Computed values

Within DFT-PBEsol, Li substituting for Ag in AgAu2InSb2 (space group P-4m2) (1 in 4) is found to have a density of states within about 0.4 eV of the Fermi energy of 0.348 states/eV per atom. CaVF5 (space group C2/c) was studied in PBEsol+DMFT, where its largest persistent d-electron local moment in the paramagnet equals 1.965 Bohr magnetons and its maximum equal-time d-shell moment equals 2.082 Bohr magnetons. Within DFT (r2SCAN), Sn on the Si site in orthorhombic Pt3Si (1 out of 8) is found to have a density of states within about 0.4 eV of the Fermi energy of 0.289 states/eV per atom. Within DFT (r2SCAN), Bi on the Si site in ditantalum silicide (space group I4/mcm) (1 out of 8) is found to have a ΔE_sub of 5.11 eV. Ag on the Au site in Zr2AuAl2 (space group C2/m) (1 out of 6) was studied in hybrid DFT (HSE06), where its ΔE_sub equals 1.19 eV. Measurements on Cu2GeS3 (Cc) find a Debye temperature of 254 K (300 K). copper germanium sulfide (space group Cmc21) was studied in DFT-PBEsol, where its elastic-constant Debye temperature TD equals 359.6 K. As substituting for S in Cd3O2S (space group Cc) (1 in 6) was studied in hybrid DFT (HSE06), where its lattice parameter a equals 6.534 Å, its b lattice parameter equals 11.45 Å, its c-axis length equals 6.407 Å, its mean dopant-site bond length (CN = 4) equals 2.617 Å and its relative change in volume per atom equals 0.594 %. Within DFT (r2SCAN), Pd substituting for Ni (9-fold site) in a sheet of TaNi2Te3 (1 in 12) is found to have a lattice parameter a of 3.710 Å, a b lattice parameter of 10.77 Å, a vertical distance between the top and bottom atoms of 3.961 Å, a mean dopant-site bond length (CN = 9) of 2.697 Å and a relative change in area per atom of 0.730 %. the (001) TaGe surface (space group P213) (t_film = 12.7 Å) was studied in DFT (r2SCAN), where its average nearest-neighbor distance ⟨dNN⟩ equals 2.619 Å, its slab thickness between the outermost nuclei equals 11.40 Å and its minimum atomic pair distance r_min equals 2.589 Å. Within r2SCAN+D3(BJ)+SOC, the (100) Sc2Cu2In surface (space group P4/mbm) (t_film = 3.6 Å) is found to have a surface energy γ of 1.77 J m⁻². Al on the Sn site in SnB2O3F2 (space group P31m) (1 out of 8) was studied in DFT-PBEsol, where its total magnetic moment per cell equals 1 Bohr magnetons and its maximum local spin moment equals 0.254 Bohr magnetons. Within PBEsol+SOC, the (110) MnPt2Al surface (space group P4/mmm) (t_film = 8.0 Å) (remark: not the ground state) is found to have a net spin moment of 1.02 μ_B/atom. the (100) Y4N3 surface (space group I4/mmm) (t_film = 7.3 Å) was studied in DFT (r2SCAN), where its average nearest-neighbor distance ⟨dNN⟩ equals 2.374 Å, its slab thickness between the outermost nuclei equals 5.153 Å and its minimum atomic pair distance r_min equals 2.335 Å. Neutral antisite Nb on the Ti sublattice in TiNb2Ru4Al (space group R-3m) (periodic cell with 32 atoms) was studied in EV93, where its density of states within about 0.4 eV of the Fermi energy equals 0.630 states/eV per atom. Within MACE-MPA-0 (machine-learned potential), Al substituting for Ge in HfGe (space group Fm-3m) (1 in 16) is found to have a ΔE_sub of 1.45 eV. the (11-20) wurtzite manganese telluride surface (space group P63mc) (t_film = 8.9 Å) was studied in DFT (r2SCAN) (remark: not the ground state; doubtful: it includes the strain energy of another functional's geometry), where its surface energy γ equals 0.35 J m⁻². CsCeS2 (space group R-3m) was studied in hybrid DFT (HSE06), where its maximum local spin moment equals 0.983 Bohr magnetons. LaWO4 (space group C2/c) was studied in DFT-PBEsol, where its V/N equals 13.4 Å³ per atom. A neutral missing Ti atom (site 1 of 4) in Ti8Al3 (space group C2/m) (periodic cell with 33 atoms) was studied in DFT-PBEsol, where its density of states within about 0.4 eV of the Fermi energy equals 1.097 states/eV per atom. Within r2SCAN+rVV10, Bi on the Mo site (site 2 of 2) in ZrWMo2S8 (space group P3m1) (1 out of 8) is found to have a ΔE_sub of 5.54 eV. Within hybrid DFT (HSE06), a sheet of ZrVTe4 is found to have a maximum local spin moment of 1.943 Bohr magnetons. Within hybrid DFT (HSE06), the (11-20) KLuO2 surface (space group R-3m) (t_film = 5.0 Å) is found to have an average nearest-neighbor distance ⟨dNN⟩ of 2.306 Å, a slab thickness between the outermost nuclei of 3.856 Å and a minimum atomic pair distance r_min of 2.109 Å. Within DFT (r2SCAN), the (100) Cs2ZnSnTe4 surface (space group I-42m) (t_film = 13.5 Å) is found to have an IP of 5.33 eV. the (010) RaMg2S3 surface (space group Immm) (t_film = 13.0 Å) was studied in HISS, where its IP equals 5.69 eV. TaCrGaC (space group P-6m2) was studied in hybrid DFT (HSE06), where its density of states within about 0.4 eV of the Fermi energy equals 0.286 states/eV per atom, its spin polarization near EF equals 38.33 % and its maximum local spin moment equals 2.308 Bohr magnetons. Fe on the Ru site in Sc3Ru2Co (space group C2/m) (1 out of 8) was studied in DFT (r2SCAN), where its spin polarization near EF equals -28.31 % and its maximum local spin moment equals 3.119 Bohr magnetons. The (100) surface of Hf2Nb3TiC6 (space group C2/m) (14.3 Å film) was studied in hybrid DFT (HSE06) (remark: doubtful), where its density of states within about 0.2 eV of the Fermi energy equals 0.255 states/eV per atom. Within r2SCAN+SOC, Mo on the W site in CrB-type tungsten monoboride (1 out of 14) (remark: doubtful: it includes the strain energy of another functional's geometry) is found to have a ΔE_sub of -0.40 eV. Ba2LaRuO6 (space group Fm-3m) was studied in DFT (r2SCAN) (remark: not the ground state), where its heat of formation equals -2.65 eV per atom. Within DFT (LDA), the (100) MoCr4 surface (space group I4/m) (t_film = 16.1 Å) is found to have a density of states within about 0.2 eV of the Fermi energy of 0.931 states/eV per atom. Within MACE-MPA-0 (machine-learned potential), Hf2ZrO (space group C2) is found to have a bulk modulus of 170 GPa. Within MS-B86bl, neutral interstitial H in SrRh4Ga6 (space group P-6m2) (33-atom cell, chemical potentials of the pure elements) (remark: doubtful: it includes the strain energy of another functional's geometry) is found to have an energy of formation of 0.20 eV.